First-principles data

Crystal & System & Theory & Remark & Result \\
\hline
clean Cu(111) & reaction Ru(EtCp)2 → Ru(EtCp)* + EtCp* (Ru(EtCp)2 = bis(ethylcyclopentadienyl)ruthenium) at a full inhibitor layer of 1,2,4-triazole (bound by triazole → C2H2N3* + ½ H2; 5.4 per nm²), less one molecule per cell,, 1.48 nm² surface unit cell & r²SCAN+rVV10 & not checked against measurements; a lower path may exist; from a constrained structure, not a true saddle; the inhibitors move aside, over an unknown barrier & transition-state energy (relative to the separated reactants) 1.52 eV; activation barrier (from the adsorbed state) 2.28 eV \\
clean Ru(0001) & reaction Ru(tmm)(CO)3 → Ru(tmm)(CO)2* + CO* (Ru(tmm)(CO)3 = tricarbonyl(trimethylenemethane)ruthenium) at a full inhibitor layer of acetone (bound by acetone → C3H5O* + ½ H2; 4.4 per nm²), less one molecule per cell,, cell footprint 1.57 nm², gas pressure set to 10 Pa & transition-state theory on rev-vdW-DF2//r²SCAN+rVV10 & not checked against measurements; a lower path may exist; from a constrained structure, not a true saddle; the inhibitors move aside, over an unknown barrier; the rate leaves out the wait in a deeper state, so may be far too fast; the top may be a constrained point on the way into the layer; with estimated vibrations & log10 of the net rate per site in s⁻¹, ignoring competing reactions (150 °C) -3.6; log10 of the net rate per site in s⁻¹, ignoring competing reactions (250 °C) -3.1; log10 of the net rate per site in s⁻¹, ignoring competing reactions (350 °C) -2.7 \\
hydrogen-passivated Si$_{0.5}$Ge$_{0.5}$(100)-(2×1) surface with a single H on every dimer atom & SiCl4 adsorbed, cell footprint 1.22 nm², gas pressure set to 10 Pa & transition-state theory on r²SCAN+rVV10 & not checked against measurements; one random arrangement of the alloy & log10 of the equilibrium fractional coverage by the intact molecule, ignoring reactions (250 °C) -9.4 \\
clean W(110) & reaction MoCp2H2 → MoH(C5H5)2* + H* (MoCp2H2 = bis(cyclopentadienyl)dihydridomolybdenum) at a full inhibitor layer of bis(dimethylamino)dimethylsilane (bound by SiMe2(NMe2)2 → SiC4H12N* + C2H6N*; 1.3 per nm²), cell footprint 1.48 nm², gas pressure set to 10 Pa & transition-state theory on rev-vdW-DF2//r²SCAN+rVV10 & not checked against measurements; from a constrained structure, not a true saddle; the inhibitors move aside, over an unknown barrier; the top may be a constrained point on the way into the layer; with estimated vibrations & log10 of the rate constant of the reaction from the adsorbed state in s⁻¹ (250 °C) -6.9 \\
clean (100)-oriented TiN surface & reaction [C6H6N]* + GaMe3 → Me* + [C6H6N]GaMe2 (GaMe3 = trimethylgallium) at a full inhibitor layer of aniline (bound by aniline → C6H6N* + ½ H2; 4.5 per nm²), less one molecule per cell,, 1.78 nm² surface unit cell & r²SCAN+rVV10 & not checked against measurements & transition-state energy (relative to the separated reactants) 0.10 eV; activation barrier (from the adsorbed state) 0.92 eV; reaction energy (from the separated reactants to the adsorbed products) 0.07 eV; reaction energy (from the separated reactants to the separated products) 1.42 eV \\
H-terminated 4H-SiC(0001) (one H per surface Si atom) & reaction Si-H* + MoF6 → Si-MoF5* + HF, cell footprint 0.98 nm², gas pressure set to 10 Pa & transition-state theory on optB88-vdW//r²SCAN+rVV10 & r2SCAN+rVV10 missed its lab check on sticking probabilities; an electron probably moves on adsorption; its electronic state is in doubt; on the hexagonally stacked one of this polytype's two terraces; with estimated vibrations & log10 of the net rate per site in s⁻¹, ignoring competing reactions (150 °C) -27.1; log10 of the net rate per site in s⁻¹, ignoring competing reactions (250 °C) -21.9; log10 of the net rate per site in s⁻¹, ignoring competing reactions (350 °C) -18.4; log10 of the net rate per site in s⁻¹, ignoring competing reactions (450 °C) -15.8 \\
Mo(110) with a (2×1) overlayer of 0.5 ML O in threefold hollow sites & HfCl4 adsorbed on a full inhibitor layer of (dimethylamino)trimethylsilane (bound by SiMe3(NMe2) → SiC3H9* + C2H6N*; 1.1 per nm²), cell footprint 1.82 nm², gas pressure set to 10 Pa & transition-state theory on rev-vdW-DF2//r²SCAN+rVV10 & not checked against measurements; with estimated vibrations & log10 of the equilibrium fractional coverage by the intact molecule, ignoring reactions (250 °C) -3.9 \\
clean Co(0001) & reaction C5H7O2* + H2O → Hacac + OH* at a full inhibitor layer of acetylacetone (enol) (bound by Hacac → C5H7O2* + ½ H2; 2.7 per nm²), cell footprint 1.47 nm², gas pressure set to 10 Pa & transition-state theory on optB88-vdW//r²SCAN+rVV10 & r2SCAN+rVV10 missed its lab check on layers' densities and losses; a higher saddle may lie on the way; the loss may only thin the layer & log10 of the net rate per site in s⁻¹, ignoring competing reactions (150 °C) -4.0; log10 of the net rate per site in s⁻¹, ignoring competing reactions (250 °C) -3.0; log10 of the net rate per site in s⁻¹, ignoring competing reactions (350 °C) -2.4; log10 of the net rate per site in s⁻¹, ignoring competing reactions (450 °C) -1.9 \\
a-HfO$_{2}$ (6.7 OH/nm²) & B2H6 adsorbed, cell footprint 1.19 nm², gas pressure set to 10 Pa & transition-state theory on HSE06-D3(BJ)//r²SCAN+rVV10 & not checked against measurements; one patch of a glass that a learned potential made & log10 of the equilibrium fractional coverage by the intact molecule, ignoring reactions (250 °C) -5.5 \\
bare C54-TiSi2(001) & reaction C5H7O2* + H2 → Hacac + H* at a full inhibitor layer of acetylacetone (enol) (bound by Hacac → C5H7O2* + H*; 2.6 per nm²), 1.57 nm² cell & optB88-vdW//r²SCAN+rVV10 & r2SCAN+rVV10 missed its lab check on layers' densities and losses; the slab has a lower form & reaction energy (from the separated reactants to the separated products) 2.72 eV \\
a-SiO$_{2}$ (4.1 OH/nm²) & bis(ethylcyclopentadienyl)ruthenium adsorbed on a full inhibitor layer of benzoic acid (bound by PhCOOH + OH* → C7H5O2* + H2O; 3.4 per nm²), 1.45 nm² surface unit cell & rev-vdW-DF2//r²SCAN+rVV10 & not checked against measurements; one patch of a glass that a learned potential made; the slab has a lower form & molecular adsorption energy (negative if bound) -0.69 eV \\
amorphous Ta$_{2}$O$_{5}$ (4.7 OH·nm⁻²) following chemisorption of Ru(chd)(CO)$_{3}$ as Ru(chd)(CO)$_{2}$* + CO & reaction Ru(chd)(CO)2* + H2 → RuH(CO)2(chd·H)* (and then RuC8H10O2 leaves to the gas), 1.27 nm² surface unit cell & ωB97M-V//r²SCAN+rVV10 & not checked against measurements; one patch of a glass that a learned potential made; the precursor's own reaction is doubtful; the slab has a lower form & reaction energy (from the separated reactants to the adsorbed products) -0.64 eV; reaction energy (from the separated reactants to the separated products) 0.60 eV; desorption energy of the gaseous product 1.24 eV \\